{"formula": "inward hopping of O atoms at the CoAl(110) surface with Al/Co termination", "case": "O overlayer of areal density 10.3 nm⁻² (7 atoms per cell), most weakly held atom penetrating from its optimal site on the surface to its optimal site no more than 2.15 Å beneath it, remainder left adsorbed", "xc": "BEEF-vdW + harmonic transition-state theory on rescaled rev-vdW-DF2 geometries and vibrations", "remark": "not checked against measurements; magnetic, but relaxed without spin", "decimal logarithm of the rate constant k in reciprocal seconds at 200 °C": -2.2, "decimal logarithm of the rate constant k in reciprocal seconds at 300 °C": 0.4, "decimal logarithm of the rate constant k in reciprocal seconds at 400 °C": 2.3}
{"formula": "a-InGaZnO4", "case": "Ga atom (bonded to 4 O; 3.71 Å from the defect) at interstitial H (charge +1; as a hydroxyl; nearest metals In at 2.5 Å, In at 2.7 Å, In at 2.7 Å, Ga at 2.7 Å and Ga at 2.8 Å)", "xc": "DFT-r2SCAN", "remark": "not checked against measurements; a learned potential made the glass; without the cell's charged background, about 0.2 eV higher per unit of positive charge; with the core hole its sign may differ", "initial-state gallium 1s core-electron binding energy minus its mean value in the film without defects [eV]": -0.05, "initial-state Ga 1s core-level shift (CLS) from the same atom's binding energy in the pristine structure [eV]": 0.05}
{"formula": "orthorhombic rhodium silicide (RhSi)", "sg": "Pnma", "case": "freestanding 0.64 nm thick membrane with (001) surface orientation, made, atomic layers: 8, termination: Si on Rh (both faces), unrelaxed first interlayer spacing: 0.93 Å, temperature: 300 K, current direction: [100]", "xc": "DFT-r2SCAN", "remark": "not checked against measurements", "ballistic conductance per unit width for a Fermi level shift of -0.2 eV [G₀/nm]": 2.26, "ballistic conductance per unit width for a Fermi level shift of -0.1 eV [G₀/nm]": 2.94, "ballistic conductance per unit width for a Fermi level shift of +0.1 eV [G₀/nm]": 1.98, "ballistic conductance per unit width for a Fermi level shift of +0.2 eV [G₀/nm]": 1.75}
{"formula": "MoCp adsorbed on Si-terminated Mo5Si3(110)", "xc": "rev-vdW-DF2", "sum of net atomic Bader charges over the adsorbate [e]": 0.24, "work-function difference between the surface with and without the adsorbate, one adsorbate per 1.01 nm² [eV]": -0.55, "top harmonic vibrational frequency of the adsorbed species [cm-1]": 3160}
{"formula": "monoclinic Al7 B1 N8", "sg": "Cm", "case": "B-site Mo, alloy with an ordered atomic arrangement", "xc": "DD-RSH-CAM", "remark": "the carriers may be the host's own; a charge may not be stable", "lowest stable net charge [e]": -3}
{"formula": "gas-phase oxidative-addition pathway from Co(CO)3 + NH3 to CoH(NH2)(CO)3", "xc": "ωB97X-D3(BJ)", "ΔS‡ (298 K, 1 bar, doublet path, vs. separated reactants) [J/(mol K)]": -132.7, "ZPE(TS) − ΣZPE(isolated reactants) for the doublet path [kJ/mol]": -3.9}
{"formula": "bare TiN(100) slab", "case": "MoCl5 adsorbed on a full inhibitor layer of 1,2,4-triazole (bound by triazole → C2H2N3* + ½ H2; 5.6 per nm²), in-plane cell area 1.78 nm²", "xc": "transition-state theory on r2SCAN+rVV10", "remark": "not checked against measurements; with estimated vibrations", "Arrhenius desorption activation energy of the intact molecule at 400 °C [eV]": 1.23, "log10 of the desorption prefactor of the molecularly adsorbed species in s⁻¹ at 400 °C": 19.3, "log10(k_des/s⁻¹) for molecular desorption at 250 °C": 7.4, "log10(k_des/s⁻¹) for molecular desorption at 400 °C": 10.1, "log10(k_des/s⁻¹) for molecular desorption at 550 °C": 11.7}
{"formula": "magnesium- and silicon-codoped wurtzite AlN, with 8.33% and 8.33% of cation sites occupied, respectively", "case": "(0001) film, equibiaxial strain 0%, one SQS realization, cell contents Al40Mg4Si4N48", "xc": "HSE06 on r2SCAN+rVV10 geometries", "remark": "this method missed its lab check", "calculated band gap (counting any defect levels) [eV]": 5.0}
{"formula": "amorphous In-Ga-Zn oxide (In:Ga:Zn = 4:1:1)", "case": "O atom (bonded to 2 In and 1 Ga at 1.82 to 2.17 Å), defect-free, quenched sample 3", "xc": "r2SCAN with semicore states", "remark": "such values missed their lab check; a learned potential made the glass", "¹⁷O quadrupolar coupling constant C_Q [MHz]": 5.21}
{"formula": "Cu", "sg": "Fm-3m", "case": "in shear on (001) along [100], other stresses relaxed", "xc": "RPBE", "remark": "the same calculation in r2SCAN missed its lab check", "theoretical strength in shear τth (first local maximum of the Cauchy stress) [GPa]": 5.52}
{"formula": "4H-silicon carbide", "sg": "P6_3mc", "case": "complex formed by interstitial C and Si-site Al, 4H polytype, charge 0, spin 1/2, on the quasi-cubic site of Si, about Cs symmetry, nucleus: Al with 5 C at 1.94 to 2.17 Å, part of the defect, 2.17 Å from the atom with the most spin", "xc": "DFT-HSE06", "remark": "the isotropic part lacks core polarization", "aluminum-27 A-tensor principal value closest to zero [MHz]": -5.73, "²⁷Al principal hyperfine constant Aii (middle in magnitude) [MHz]": -6.03, "largest-magnitude principal component of A(²⁷Al) [MHz]": -6.83}
{"formula": "clean 2×1-reconstructed Si(001) surface containing rebonded SB steps", "case": "reaction AsH3(g) → AsH2* + H* (dissociative adsorption) at the two atoms of the upper terrace's last dimer (bare Si and bare Si), in-plane supercell area 4.73 nm²", "xc": "HSE06-D3(BJ)//r2SCAN+rVV10", "remark": "r2SCAN+rVV10 missed its lab check on barriers; the steps were kept buckled, though a level form with spins is lower in some methods", "activation energy from the adsorbed state [eV]": 0.59, "apparent barrier referenced to separated reactants [eV]": -0.42, "ΔE‡_rev [eV]": 2.07}
{"formula": "the reaction C2H2* → CHC* + H* on Co/Si-terminated CoSi(100)", "xc": "optB88-vdW//rev-vdW-DF2", "remark": "the same calculation in rev-vdW-DF2 missed its lab check", "ETS − EIS, with the adsorbed reactant as initial state [eV]": 0.83, "energy of the activated complex relative to the reactant in the gas phase [eV]": -1.10}
{"formula": "WCl5 adsorbed on hydroxylated monoclinic HfO2(-111), with 2.3 terminal OH, 2.3 bridging OH and 2.3 H2O per nm²", "case": "coverage 0.76 per nm², intact", "xc": "rev-vdW-DF2//r2SCAN+rVV10", "remark": "not checked against measurements; a bond of the surface opens", "electronic adsorption energy ΔE_ads, exothermic negative [eV]": -2.70}
{"formula": "a-In–Ga–Zn–O with cation ratio In:Ga:Zn = 5:1:6", "case": "In atom (bonded to 5 O; to 6 O without the defect; 3.27 Å from the defect) at an O vacancy holding two H (charge +2; as one H on metal and a hydroxyl; the missing O was bonded to 2 In and 1 Ga; nearest metals Ga at 1.7 Å, In at 2.1 Å, Zn at 3.2 Å, In at 3.3 Å and Zn at 3.4 Å)", "xc": "DFT-r2SCAN", "remark": "such values missed their lab check, which had only other elements; a learned potential made the glass", "C_Q (e²qQ/h) of ¹¹⁵In [MHz]": -341, "ηQ": 0.49}
{"formula": "gaseous ZrMeCl2⁺", "case": "singlet, cation of: dichloro(methyl)zirconium", "xc": "ωB97X-D3(BJ)", "charge on the Zr atom from Hirshfeld population analysis (HPA) [e]": 1.07, "methyl ligand charge (Hirshfeld) [e]": 0.00, "Hirshfeld charge q(Cl) per atom [e]": -0.04}
{"formula": "a-In–Ga–Zn–O with cation ratio In:Ga:Zn = 2:1:1", "case": "In atom (bonded to 6 O; 2.63 Å from the defect) at interstitial H (charge -1; as a hydroxyl; nearest metals In at 2.4 Å, In at 2.6 Å, Zn at 2.6 Å, In at 2.6 Å and In at 3.3 Å)", "xc": "LAK on r2SCAN geometries", "remark": "such values missed their lab check, which had only other elements; a learned potential made the glass; it may ionize in a larger cell; metals trap two of the electrons, and in HSE06 such forms are almost never as stable as charge +1", "C_Q (e²qQ/h) of ¹¹⁵In [MHz]": 209}
{"formula": "the sublimation NbOCl3(s) → NbOCl3(g)", "case": "chain structure, space group P-421m, 4 formula units per primitive cell", "xc": "PBE0-D4//rev-vdW-DF2", "remark": "the same calculation in rev-vdW-DF2 missed its lab check on differences between like compounds", "electronic sublimation energy (no vibrational corrections) [kJ/mol]": 113.5, "sublimation enthalpy ΔH_sub at 298 K [kJ/mol]": 109.3, "DFT-D4 dispersion term in the electronic sublimation energy [kJ/mol]": 67.2}
{"formula": "rutile titanium dioxide", "case": "Ti-site vanadium", "xc": "DD-RSH-CAM", "remark": "a charge may not be stable; this method missed its lab check", "highest stable charge state [e]": 1, "lowest stable net charge [e]": -3}
{"formula": "P42/nmc-phase HfO2 whose cation sites are 3.12% Ba and whose O sites are 1.56% vacant, the vacancies compensating the dopant", "case": "in-plane lattice fixed to the polar phase's (111) plane at -3% biaxial strain, most stable orientation of this phase, one Hf31BaO63 special quasirandom structure", "xc": "DFT (LDA)", "remark": "not checked against measurements; the tetragonal cell is distorted, and is tetragonal only on average", "orientationally averaged ε∞": 5.14}
{"formula": "orthorhombic Ba2 Ge4 Ir4 Mg1", "sg": "Cmcm", "case": "r2SCAN-optimized geometry with lattice parameters b < a < c", "xc": "LAK + Boltzmann transport with a constant mean free path", "remark": "not checked against measurements", "Δρ⊥/ρ0 (orbital, averaged over three axes, Bλ = 100 T·nm) [%]": 3.5, "Δρ⊥/ρ0 (orbital, averaged over three axes, Bλ = 1000 T·nm) [%]": 95, "longitudinal orbital magnetoresistance Δρ/ρ at Bℓ = 100 T nm, averaged over three axes [%]": 2.2, "longitudinal orbital magnetoresistance Δρ/ρ at Bℓ = 1000 T nm, averaged over three axes [%]": 39}
{"formula": "gaseous SiF2(NMe2)", "case": "name: (dimethylamido)difluorosilicon", "xc": "ωB97M-V//ωB97X-D3(BJ)", "RMS radius of the orbital vacated by vertical ionization [Å]": 1.8}
{"formula": "clean (110) surface of RuAl", "case": "O atom (bonded to C) of intact adsorbed Co(CO)3(NO), θ = 1.00 nm⁻²", "xc": "RPBE ΔSCF on r2SCAN+rVV10 geometries", "remark": "its lab check passed, but had no case like this; at best metastable, as a reacted form is lower; a charge-transfer final state, so the main line may lie higher", "binding energy of the O 1s photoemission line (zero at the Fermi level, calibrated using one measured line) [eV]": 532.41}
{"formula": "Mn at the Σ17 (530)[001] symmetric tilt grain boundary in bcc Mo", "case": "substituting on the most open Mo site, one solute atom per 0.87 nm²", "xc": "DFT-r2SCAN", "remark": "this method missed its lab check", "segregation energy relative to a substitutional site in bulk Mo (negative = favorable segregation) [eV]": -0.06}
{"formula": "electron-impact fragmentation of Ru(C2H4)(CO)2 gas into the anion Ru(CO)2⁻ and the cation C2H4⁺", "xc": "ωB97M-V//ωB97X-D3(BJ)", "remark": "not checked against measurements", "thermochemical threshold at 0 K [eV]": 10.55}
{"formula": "oxygen vacancy in amorphous Ga–Zn–O (Ga:Zn = 1:5)", "case": "simulation cell of 150 atoms, sample ID 1, Fermi level at the conduction band bottom, energies vs. ½O2", "xc": "DFT-r2SCAN", "remark": "a learned potential made the glass; not checked against measurements", "sum of the lowest formation energy and the long-range migration barrier, charge +2 [eV]": 3.79}
{"formula": "amorphous SiO2 surface with an OH density of 4.1 nm⁻²", "case": "reaction [C4H11O2Si]* + Ru(tmm)(CO)3 → [C4H11O2Si]Ru(tmm)(CO)2* + CO (Ru(tmm)(CO)3 = tricarbonyl(trimethylenemethane)ruthenium) at a full inhibitor layer of butyltrihydroxysilane (bound by Si(nBu)(OH)3 + H* → SiC4H11O2* + H2O; 2.8 per nm²), 10 Pa gas pressure, 1.45 nm² cell", "xc": "transition-state theory on HSE06-D3(BJ)//r2SCAN+rVV10", "remark": "not checked against measurements; one patch of a glass that a learned potential made; the separated products may be too high; the slab has a lower form; with estimated vibrations", "Arrhenius desorption energy E_des of the gaseous product, T = 250 °C [eV]": 0.24, "common logarithm of k_des in s⁻¹ for the volatile product at 250 °C": 12.8}
{"formula": "initial complex formed between SiHCl3 and N2H4 in the gas phase before protolytic cleavage to SiHCl2NHNH2 and HCl", "case": "total electron spin 0", "xc": "PW6B95-D3(BJ)//ωB97X-D3(BJ)", "remark": "not checked against measurements", "enthalpy relative to the separated reactants at 298 K [kJ/mol]": -27.2}
{"formula": "a-In2O3", "case": "In atom (bonded to 5 O at 2.08 to 2.27 Å) (the lower in coupling of 2 such), defect-free, melt-quenched sample 2", "xc": "r2SCAN with semicore states", "remark": "such values missed their lab check, which had only other elements; a learned potential made the glass", "C_Q (e²qQ/h) of ¹¹⁵In [MHz]": -185}
{"formula": "SiH2I* ⟶ SiH2* + I* at the Si-terminated (011) facet of IrSi (lattice constants b < a < c)", "xc": "harmonic transition-state theory on rev-vdW-DF2", "remark": "this method missed its lab check on barriers", "log₁₀ of the forward rate constant kf (s⁻¹) at 200 °C": 11.4, "log₁₀ of the forward rate constant kf (s⁻¹) at 300 °C": 11.6, "log₁₀ of the forward rate constant kf (s⁻¹) at 400 °C": 11.8, "common logarithm of the rate constant of the back reaction in s⁻¹ per site, at 300 °C and unit coverages": 9.8}
{"formula": "bare Ru(0001)", "case": "C atom (in C2H6N; bonded to 3 H and N; one of 2 alike) of the adsorbed product of the step SiMe3* → SiMe2* + Me* (earlier: SiMe3(NMe2) dissociates at its bond to NMe2), coverage 0.99 per nm²", "xc": "r2SCAN ΔSCF on r2SCAN+rVV10 geometries", "remark": "its lab check passed, but had no case like this; the product may have lower forms", "binding energy of the C 1s photoemission line (zero at the Fermi level, calibrated using one measured line) [eV]": 285.26}
{"formula": "W (110), bare", "case": "reaction MoF6 → MoF4* + F* + F*, in-plane cell area 1.13 nm²", "xc": "optB88-vdW//r2SCAN+rVV10", "remark": "not checked against measurements", "adsorbed-product state energy with respect to the isolated reactants (with annealing of the surface) [eV]": -5.12}